Computed values

An Ar interstitial in cubic Ir-Al compound IrAl [Pm-3m, #221] (at 1 bar Ar, assuming no compound formation) was studied in r²SCAN+rVV10 on rescaled r²SCAN geometries (remark: not checked against measurements; the real crystal is probably full of vacancies, unlike this ideal one; the small cell strains the interstitial, raising its energy), where its log10 of the argon solubility (atoms per host atom) at 100 °C equals -209.2, its log10 of the argon solubility (atoms per host atom) at 400 °C equals -118.9 and its log10 of the argon solubility (atoms per host atom) at 800 °C equals -76.9. Within PBEsol on rescaled r²SCAN geometries, an Ar interstitial in cubic Au-Al compound AuAl2 [Fm-3m, #225] (at 1 bar Ar, assuming no compound formation) (remark: not checked against measurements) is found to have a log10 of the argon solubility (atoms per host atom) at 100 °C of -85.0, a log10 of the argon solubility (atoms per host atom) at 400 °C of -50.2 and a log10 of the argon solubility (atoms per host atom) at 800 °C of -34.1.